Simulation summary

Compound  Symmetry  System  Functional  Remark  Formation energy E_f [eV]
trigonal Ge6SSe4Te  P3m1  neutral S antisite on the Se site (site 1 of 4), relative to the pure elements, supercell of 36 atoms  optB86b-vdW  doubtful: it includes the strain energy of another functional's geometry  -0.20
Zr3TiWSi3  P-6c2  neutral Si interstitial, 32-atom cell, from the pure elements  PET-OMat-S (machine-learned potential)  -  0.50
monoclinic ordered In0.5Ga0.25Al0.25P  Pc  neutral Al vacancy defect, relative to the pure elements, supercell of 32 atoms  MACE-MPA-0 (machine-learned potential)  doubtful: a label or description may not fit the structure that was computed  3.19
trigonal TlGeSbBr6  P312  neutral Cu in an interstitial position, relative to the pure elements, supercell of 27 atoms  PBEsol+D3  doubtful: it includes the strain energy of another functional's geometry  2.21
monoclinic ordered Sn0.4Ge0.6Se0.2Te0.8  Cm  neutral Te vacancy defect (site 2 of 4), relative to the pure elements, supercell of 30 atoms  PET-OMat-S (machine-learned potential)  doubtful: it includes the strain energy of another functional's geometry  2.13
triclinic Ge15C  P1  neutral F in an interstitial position, C-rich case, periodic cell with 32 atoms  PET-MAD-S 1.6 (machine-learned potential)  -  -1.83
orthorhombic AlNbO4  P21212  neutral O vacancy defect (next to 1 Al and 2 Nb), relative to the pure elements, supercell of 24 atoms  PBEsol  -  6.30
triclinic Sc5O2  P-1  neutral O vacancy defect, Sc-rich case, periodic cell with 28 atoms  HSE06  doubtful: it includes the strain energy of another functional's geometry  -0.08
hexagonal Ca3SiO5  P63mc  neutral Si vacancy defect, relative to the pure elements, supercell of 36 atoms  MACE-MPA-0 (machine-learned potential)  -  13.61
Ba2In4GeSn3  P-4m2  neutral Ge-on-In antisite (site 1 of 3), 30-atom cell, from the pure elements  r2SCAN  -  0.60
trigonal YInSe3  P3m1  neutral H in an interstitial position, relative to the pure elements, supercell of 35 atoms  SevenNet-0 (machine-learned potential)  doubtful: it includes the strain energy of another functional's geometry  0.44
tetragonal Ti3Nb2  I4/mmm  neutral H in an interstitial position, Nb-rich case, periodic cell with 25 atoms  PET-OMAD-S (machine-learned potential)  -  -0.64
SrGeP2O8  C2/c  neutral H interstitial, 48-atom cell, from the pure elements  vdW-DF  doubtful: it includes the strain energy of another functional's geometry  1.64
tetragonal Pd7GaAs2  I4/mmm  neutral Pd self-interstitial, relative to the pure elements, supercell of 30 atoms  PET-OMat-S (machine-learned potential)  -  0.30
rhombohedral Mg2Ga  R32  neutral Mg vacancy defect (next to 4 Ga and 8 Mg), Ga-rich case, periodic cell with 24 atoms  PBEsol  -  0.64
Ca2LaAl9  C2/m  neutral La interstitial, 36-atom cell, from the pure elements  HSE06  doubtful: it includes the strain energy of another functional's geometry  2.61
monoclinic Hf4Zr3N7  C2/m  neutral O in an interstitial position, relative to the pure elements, supercell of 42 atoms  HSE06  doubtful: it includes the strain energy of another functional's geometry  -0.77
tetragonal Au12Cu3Zn  P4/mmm  neutral Cu vacancy defect (site 2 of 2), relative to the pure elements, supercell of 32 atoms  optPBE-vdW  doubtful: it includes the strain energy of another functional's geometry  0.19
YRhPt  Imma  neutral Rh vacancy, 36-atom cell, from the pure elements  PBEsol  doubtful: it relaxed to a cell whose proportions differ from the given one's by over 8%  2.15
tetragonal Ca2RhIr3Sn4  P-4m2  neutral Sn vacancy defect (site 1 of 3), relative to the pure elements, supercell of 30 atoms  r2SCAN  -  2.45
hexagonal YRh2Zn3  P6/mmm  neutral Y vacancy defect, relative to the pure elements, supercell of 36 atoms  HSE06  doubtful: it includes the strain energy of another functional's geometry  4.18
triclinic Ag4Al3  P1  neutral Ag vacancy defect (site 4 of 4), Al-rich case, periodic cell with 28 atoms  SevenNet-l3i5 (machine-learned potential)  -  0.45
Ag5Al4  I4/mmm  neutral C interstitial, 27-atom cell, Al-rich  LDA  doubtful: it includes the strain energy of another functional's geometry  1.77
monoclinic ordered Ga0.875Al0.125As0.25Sb0.75  Pm  neutral Sb vacancy defect (site 5 of 6), relative to the pure elements, supercell of 32 atoms  PET-OMat-S (machine-learned potential)  -  2.36
rhombohedral Sr2PdAl  R3m  neutral Pd vacancy defect, relative to the pure elements, supercell of 28 atoms  LDA  doubtful: it includes the strain energy of another functional's geometry  2.32
tetragonal MgGa6Al  P4/mmm  neutral Al vacancy defect, relative to the pure elements, supercell of 32 atoms  PBEsol  -  0.18
hexagonal VWRh6  P-6m2  neutral N in an interstitial position, relative to the pure elements, supercell of 24 atoms  PBEsol  -  1.22
monoclinic ordered InP0.5As0.5  Pm  neutral In antisite on the P site (site 2 of 3), relative to the pure elements, supercell of 24 atoms  r2SCAN+rVV10  doubtful: it includes the strain energy of another functional's geometry  2.23
TaWS2Se2  -  neutral Se vacancy defect (next to 1 Ta and 2 W) in a sheet, relative to the pure elements, supercell of 36 atoms  r2SCAN  -  2.62
cubic PdSn2  Fm-3m  neutral Sn vacancy defect, Pd-rich case, periodic cell with 24 atoms  optB88-vdW  doubtful: it includes the strain energy of another functional's geometry  0.19
rhombohedral LaBi2AlO6  R3  neutral La antisite on the Bi site (site 1 of 2), relative to the pure elements, supercell of 30 atoms  r2SCAN+rVV10  -  -5.82
rhombohedral Sc8N5  R-3m  neutral Sc vacancy defect (site 1 of 4), Sc-rich case, periodic cell with 52 atoms  r2SCAN  -  3.57